Calculated properties

Nb2C, (10-10) film, about 8 Å thick
functional: DFT (r2SCAN)
WF: 3.3 eV

TaSe2, sheet
functional: DFT (PBE)
length of lattice vector a: 3.502 Å
thickness between the outermost atoms: 3.306 Å

Al2PAs (R3m), under -1% of biaxial strain in the (0001) plane ({111} on the underlying cubic axes)
functional: rSCAN
calculated max. energy gap near EF: 1.610 eV
calculated highest occupied to lowest unoccupied eigenvalue gap: 1.610 eV

LaSi2TaO8 (I-4m2), (100) surface, 10.3 Å film
functional: DFT (PBE)
electron affinity (EA): 4.0 eV